r2SCAN-D4/SMD//B3LYP-D4 gives the aqueous oxidation of the Si-Ge bond of Si(GeH3)(OH)2-GeH3 (a cluster model of SiGe) by H2O2 (1 further explicit water, etchant at 1 mol/L, an alternative to the lowest path found, one-step oxidation) (remark: this method missed its lab check; ωB97M-V's barriers for Ge and SiGe are far above those from measured etch rates) a Gibbs energy barrier at 25 °C (largest rise from the reactants or any minimum reached first) of 56.1 kJ/mol.

RPBE ΔSCF on r2SCAN+rVV10 geometries gives a C atom (in C3NiO3; bonded to O and Ni; one of 3 alike) of the adsorbed product of the step Ni(CO)4 → Ni(CO)3* + CO* on uncovered (111) face of copper (coverage 1.14 per nm²) (remark: not checked against measurements; the product may have lower forms) a core-level C 1s binding-energy shift (relative to C bonded to O and Ni in gaseous Ni(CO)4, after adding the adsorbate-free surface's work function) of -3.11 eV.

RPBE//r2SCAN+rVV10 predicts that the reaction Fe(CO)2* + 2 Cl* → Fe vacancy + FeCl2(CO)2(g) at a top Fe atom (originally bonded to 5 Cl) on FeCl$_{2}$(10$\bar{1}$4) (1.50 nm² cell) (remark: not checked against measurements; includes a rearrangement of the surface; its electronic state is in doubt; the vacancy's form may be peculiar to r2SCAN+rVV10) has a desorption energy of the etch product of -0.73 eV.

r2SCAN with semicore states predicts that a Zn atom (bonded to 4 O at 2.00 to 2.08 Å) in amorphous InGaZnO_x (In/Ga/Zn molar ratio 3/1/1) (defect-free, quenched sample 7) (remark: such values missed their lab check; a learned potential made the glass) has a quadrupole coupling C_Q of ⁶⁷Zn of 21.5 MHz.

TASK predicts that V_Si near the SiO$_{2}$/4H-SiC(1$\bar{1}$00) interface (2.1 Å into the 4H-SiC from interface 2, at a site bonded to 4 C) (remark: one site in one model; the same calculation in HSE06 missed its lab check) has an effective correlation energy U (charge -2) of 0.58 eV.

rev-vdW-DF2 predicts that SiH$_{2}$Cl$_{2}$(ads) → SiHCl$_{2}$(ads) + H(ads) on C54 TiSi$_{2}$(111) (Si termination, C$_{6}$H$_{6}$ precoverage 1.7 nm⁻²) (1.82 nm² cell) has a Si-H distance in the transition state (breaking bond) of 2.17 Å, a magnitude of the transition state's imaginary frequency (rigid slab) of 231 cm-1, a net Bader charge on the adsorbate in the transition state of -1.00 e and a zero-point correction to the forward barrier of -0.01 eV.

r²SCAN predicts that S_Ge at the perfect screw dislocation in germanium (space group Fd$\bar{3}$m) (Burgers vector 1/2⟨110⟩, line along ⟨110⟩, core structure: glide set, reconstructed with a double period, one defect per 16.1 Å of line) (remark: this method missed its lab check in Si; the clean core has a lower form, which was corrected for; the clean dislocation would itself be charged) has a binding energy to the dislocation (positive if they attract, Fermi level 48% of the way up the gap, charge 0 at the core and +1 in the bulk) of 1.55 eV.

HSE06 gives interstitial Ga near the a-SiO$_{2}$/a-InGaZnO$_{4}$ interface (model 2) (7.0 Å into the amorphous InGaZnO4 from interface 2, bonded to 4 O at charge +3, Fermi level at the VBM of amorphous InGaZnO4, against α-Ga) (remark: one site in one model; includes a wider rearrangement of the stack; the defect moves or rebonds away from this site; not converged with the cell's size; a hybrid's energy for a metal is a doubtful reference; not checked against measurements) a formation energy (charge +3) of -7.71 eV.